SrB$_2$C$_2$ (#140) was studied in r²SCAN, where its clamped-ion dielectric permittivity ε(∞) equals 11.7, its ionic dielectric constant ε$_{ion}$ equals 6.10, its optical refractive index equals 3.42, its linear birefringence equals 1.103, its reflectance in the transparent region below the gap equals 0.300 and its electronic polarizability α$_e$ equals 11.0 Å³ per formula unit. BaSrZnWO$_6$ (#216) was studied in HSE06, where its clamped-ion dielectric permittivity ε(∞) equals 4.23, its optical refractive index equals 2.06, its linear birefringence equals 0.000, its reflectance in the transparent region below the gap equals 0.119 and its electronic polarizability α$_e$ equals 16.1 Å³ per formula unit. Within HSE06, SnGe$_2$Si (#122) is found to have a clamped-ion dielectric permittivity ε(∞) of 15.1, an optical refractive index of 3.88, a linear birefringence of 0.035, a reflectance in the transparent region below the gap of 0.348 and an electronic polarizability α$_e$ of 19.4 Å³ per formula unit. Al3CrO6 (Pc) was studied in HSE06, where its clamped-ion dielectric permittivity ε(∞) equals 3.56, its optical refractive index equals 1.89, its linear birefringence equals 0.026, its reflectance in the transparent region below the gap equals 0.094 and its electronic polarizability α$_e$ equals 9.69 Å³ per formula unit. Within r²SCAN, CaCuScTeSe$_2$ (#63) is found to have a clamped-ion dielectric permittivity ε(∞) of 8.59, an ionic dielectric constant ε$_{ion}$ of 11.9, an optical refractive index of 2.93, a linear birefringence of 0.456, a reflectance in the transparent region below the gap of 0.241 and an electronic polarizability α$_e$ of 24.5 Å³ per formula unit. Within r²SCAN, CaYCuSe$_2$S (#63) is found to have a clamped-ion dielectric permittivity ε(∞) of 7.01, an ionic dielectric constant ε$_{ion}$ of 9.79, an optical refractive index of 2.65, a linear birefringence of 0.124, a reflectance in the transparent region below the gap of 0.204 and an electronic polarizability α$_e$ of 21.1 Å³ per formula unit. HfZrO$_4$ (#65) was studied in r²SCAN, where its clamped-ion dielectric permittivity ε(∞) equals 4.52, its ionic dielectric constant ε$_{ion}$ equals 25.4, its optical refractive index equals 2.13, its linear birefringence equals 0.132, its reflectance in the transparent region below the gap equals 0.130 and its electronic polarizability α$_e$ equals 9.83 Å³ per formula unit. Within r²SCAN, alpha-NdB$_3$O$_6$ is found to have a clamped-ion dielectric permittivity ε(∞) of 3.15, an ionic dielectric constant ε$_{ion}$ of 5.12, an optical refractive index of 1.77, a linear birefringence of 0.092, a reflectance in the transparent region below the gap of 0.078 and an electronic polarizability α$_e$ of 10.1 Å³ per formula unit. In experiments on NdB3O6 (C2/c), the refractive index is 1.725 (at 589 nm, least principal value). AgCuTiS$_3$ (#11) was studied in r²SCAN (remark: has imaginary modes), where its clamped-ion dielectric permittivity ε(∞) equals 12.2, its optical refractive index equals 3.49, its linear birefringence equals 0.805, its reflectance in the transparent region below the gap equals 0.308, its electronic polarizability α$_e$ equals 20.6 Å³ per formula unit and its frequency of the highest polar LO mode equals 383 cm-1. Within HSE06, BaSrMo$_2$O$_8$ (#119) is found to have a clamped-ion dielectric permittivity ε(∞) of 2.92, an optical refractive index of 1.71, a linear birefringence of 0.101, a reflectance in the transparent region below the gap of 0.069 and an electronic polarizability α$_e$ of 20.1 Å³ per formula unit. Within HSE06, triclinic La$_2$W$_2$O$_9$ is found to have a clamped-ion dielectric permittivity ε(∞) of 4.26, an optical refractive index of 2.06, a linear birefringence of 0.153, a reflectance in the transparent region below the gap of 0.121 and an electronic polarizability α$_e$ of 21.8 Å³ per formula unit. Within r2SCAN and r2SCAN+rVV10, Bi$_2$Te$_2$S (#160) is found to have a clamped-ion dielectric permittivity ε(∞) of 19.7, an ionic dielectric constant ε$_{ion}$ of 60.4, an optical refractive index of 4.44, a linear birefringence of 1.054, a reflectance in the transparent region below the gap of 0.399 and an electronic polarizability α$_e$ of 32.6 Å³ per formula unit.